Q: What does r²SCAN give for o-ZrO2:Ce (Pca2₁, 6.25% of cations) with the dopants filling successive neighbouring cation planes stacked along [010] (zero stress, Zr30Ce2O64 supercell, lowest-energy unconstrained polarization switching path found for 32 formula units) (remark: not checked against measurements; its saddle is one of uniform reversal)?
A: The switching barrier is 31.4 meV per formula unit.

Task: estimate the HSE06 on r2SCAN+rVV10 geometries result for Hf0.5Zr0.5O2 (polar orthorhombic, No. 29) doped with La and Nb on 12.5% and 12.5% of the cation sites respectively (zero stress, single Hf12Zr12La4Nb4O64 SQS, homogeneous polarization switching via Pbcm, O ions crossing the cation planes) (remark: not checked against measurements).
Answer: switching barrier 134.3 meV per formula unit

Q: What does PBEsol give for polar orthorhombic ZrO2 with Ge substituting for 6.25% of the cations ((001) film under +1% biaxial strain, one quasirandom Zr30Ge2O64 supercell, lowest of the unconstrained polarization-reversal paths found, 32 f.u. reversed) (remark: not checked against measurements)?
A: The switching barrier is 8.1 meV per formula unit.

Task: estimate the r²SCAN result for lanthanum-doped wurtzite Al0.75Sc0.25N (16.7% of cation sites) ((0001) film under +2% biaxial strain, one quasirandom Al28Sc12La8N48 supercell, lowest of the unconstrained polarization-reversal paths found, 48 f.u. reversed) (remark: not checked against measurements).
Answer: switching barrier 17.7 meV per formula unit

Task: estimate the HSE06 on r2SCAN+rVV10 geometries result for orthorhombic Pca2₁ HfO2 ((111) film under -1% biaxial strain, lowest of the unconstrained polarization-reversal paths found, 32 f.u. reversed) (remark: not checked against measurements).
Answer: switching barrier 40.9 meV per formula unit

Task: estimate the HSE06 on r2SCAN+rVV10 geometries result for scandium-doped wurtzite GaN (33.3% of cation sites) (no applied stress, one quasirandom Ga32Sc16N48 supercell, lowest-energy route found for polarity inversion of 48 f.u., path unconstrained) (remark: not checked against measurements).
Answer: switching barrier 80.9 meV per formula unit

Task: estimate the r2SCAN+rVV10 result for polar orthorhombic (Pca21) HfO2 with Y on 6.25% of the cation sites, Ti on 3.12% of the cation sites and compensating vacancies on 1.56% of the O sites (stress-free, one quasi-random Hf29Y2TiO63 cell, lowest unconstrained path found for polarization reversal in 32 formula units) (remark: not checked against measurements).
Answer: switching barrier 37.2 meV per formula unit

Task: estimate the PBEsol result for Gd- and F-doped o-HfO2 (Pca2₁), Gd on 3.12% of cation sites and F on 1.56% of anion sites (no applied stress, one quasirandom Hf31GdO63F supercell, lowest-energy route found for polarity inversion of 32 f.u., path unconstrained) (remark: not checked against measurements).
Answer: switching barrier 57.1 meV per formula unit

Q: What does LDA give for polar orthorhombic ZrO2 with Ti substituting for 6.25% of the cations ((001) film under 0% biaxial strain, one quasirandom Zr30Ti2O64 supercell, lowest of the unconstrained polarization-reversal paths found, 32 f.u. reversed) (remark: not checked against measurements)?
A: The switching barrier is 30.5 meV per formula unit.

Task: estimate the HSE06 on r2SCAN+rVV10 geometries result for orthorhombic Pca2₁ Hf0.5Zr0.5O2 ((111) film under -3% biaxial strain, one quasirandom Hf16Zr16O64 supercell, lowest of the unconstrained polarization-reversal paths found, 32 f.u. reversed) (remark: not checked against measurements; the path passes a structure below both polar states).
Answer: switching barrier 24.0 meV per formula unit

Task: estimate the HSE06 on r2SCAN+rVV10 geometries result for wurtzite Al0.75Sc0.25N with Ga on 16.7% of the cation sites (stress-free, one quasi-random Al28Sc12Ga8N48 cell, lowest unconstrained path found for polarization reversal in 48 formula units) (remark: not checked against measurements).
Answer: switching barrier 75.0 meV per formula unit

Q: What does LDA give for wurtzite GaN with Sc on 8.33% of the cation sites ((0001) film at +3% biaxial strain, one quasi-random Ga44Sc4N48 cell, uniform polarization reversal through the layered hexagonal structure) (remark: not checked against measurements)?
A: The switching barrier is 362.1 meV per formula unit and the energy of the reversed state relative to the start, with the dopants left in place is 0.0 meV per formula unit.

Task: estimate the PBEsol result for ytterbium-doped wurtzite AlN (4.17% of cation sites) (no applied stress, one quasirandom Al46Yb2N48 supercell, lowest-energy route found for polarity inversion of 48 f.u., path unconstrained) (remark: not checked against measurements).
Answer: switching barrier 83.6 meV per formula unit

Q: What does HSE06 on r2SCAN+rVV10 geometries give for polar Pca2₁ Hf0.5Zr0.5O2 containing Bi on 12.5% of cation sites together with compensating O-site vacancies on 3.12% of O sites (zero pressure, single Hf14Zr14Bi4O62 SQS realization, uniform (no nucleation or domain walls) switching through the tetragonal phase) (remark: not checked against measurements)?
A: The switching barrier is 53.6 meV per formula unit.

Q: What does r2SCAN+rVV10 give for polar orthorhombic (Pca21) Hf0.5Zr0.5O2 with Ge on 6.25% of the cation sites ((111) film at +1% biaxial strain, one quasi-random Hf15Zr15Ge2O64 cell, uniform polarization reversal with the polar and spacer layers swapping roles) (remark: not checked against measurements; another path to the same state is lower)?
A: The switching barrier is 45.0 meV per formula unit.

Task: estimate the PBEsol result for polar orthorhombic (Pca21) Hf0.5Zr0.5O2 with Ga on 6.25% of the cation sites and compensating vacancies on 1.56% of the O sites ((001) film at -1% biaxial strain, one quasi-random Hf15Zr15Ga2O63 cell, uniform polarization reversal through the tetragonal structure) (remark: not checked against measurements).
Answer: switching barrier 47.0 meV per formula unit, energy of the reversed state relative to the start, with the dopants left in place 35.3 meV per formula unit and spontaneous polarization (half the charge switched along c) 49.4 μC/cm²

Task: estimate the PBEsol result for polar orthorhombic (Pca21) Hf0.5Zr0.5O2 with Ti on 9.38% of the cation sites (stress-free, one quasi-random Zr15Hf14Ti3O64 cell, uniform polarization reversal through the tetragonal structure) (remark: not checked against measurements).
Answer: switching barrier 54.7 meV per formula unit, energy of the reversed state relative to the start, with the dopants left in place 4.1 meV per formula unit and spontaneous polarization (half the charge switched along c) 52.6 μC/cm²

Task: estimate the PBEsol result for wurtzite AlN with Sc on 8.33% of the cation sites ((0001) film at +1% biaxial strain, one quasi-random Al44Sc4N48 cell, lowest unconstrained path found for polarization reversal in 48 formula units) (remark: not checked against measurements).
Answer: switching barrier 77.8 meV per formula unit

Q: What does r²SCAN give for polar Pca2₁ Hf0.5Zr0.5O2 containing Ca on 3.12% of cation sites together with compensating O-site vacancies on 1.56% of O sites ((111) epitaxial film, biaxial strain of -3%, alloy modelled by one Zr16Hf15CaO63 SQS, spatially uniform switching by oxygen transit through the metal planes, via Pbcm) (remark: not checked against measurements)?
A: The switching barrier is 137.4 meV per formula unit, the energy of the reversed state relative to the start, with the dopants left in place is 2.7 meV per formula unit and the spontaneous polarization (half the charge switched along c) is 65.9 μC/cm².

Task: estimate the r²SCAN result for (Zn, Hf)-codoped w-AlN with Zn on 12.5% and Hf on 12.5% of cation sites (no applied stress, one quasirandom Al36Zn6Hf6N48 supercell, lowest-energy route found for polarity inversion of 48 f.u., path unconstrained) (remark: not checked against measurements).
Answer: switching barrier 68.8 meV per formula unit

Task: estimate the LDA result for polar orthorhombic (Pca21) HfO2 with Mo on 12.5% of the cation sites and compensating vacancies on 6.25% of the cation sites (stress-free, one quasi-random Hf26Mo4O64 cell, uniform polarization reversal through the tetragonal structure) (remark: not checked against measurements; the tetragonal structure is distorted).
Answer: switching barrier 71.6 meV per formula unit, energy of the reversed state relative to the start, with the dopants left in place 36.2 meV per formula unit and spontaneous polarization (half the charge switched along c) 46.5 μC/cm²

Task: estimate the LDA result for polar orthorhombic ZrO2 with Si substituting for 6.25% of the cations ((111) film under +1% biaxial strain, one quasirandom Zr30Si2O64 supercell, lowest of the unconstrained polarization-reversal paths found, 32 f.u. reversed) (remark: not checked against measurements; the polar phase is strongly distorted; the path passes a structure below both polar states).
Answer: switching barrier 4.6 meV per formula unit

Q: What does r2SCAN+rVV10 give for (Li, Nb)-codoped w-GaN with Li on 8.33% and Nb on 8.33% of cation sites (zero pressure, single Ga40Li4Nb4N48 SQS realization, uniform (no nucleation or domain walls) switching through the layered hexagonal structure) (remark: not checked against measurements)?
A: The switching barrier is 269.7 meV per formula unit, the energy of the reversed state relative to the start, with the dopants left in place is -6.3 meV per formula unit and the spontaneous polarization (half the charge switched along c) is 123.2 μC/cm².

Q: What does LDA give for polar Pca2₁ HfO2 containing Mg on 3.12% of cation sites together with compensating O-site vacancies on 1.56% of O sites (ε = +3% (biaxial), (111) film, Hf31MgO63 SQS supercell, uniform P reversal, spacer and polar layers trading places) (remark: not checked against measurements; another path to the same state is lower)?
A: The switching barrier is 80.0 meV per formula unit.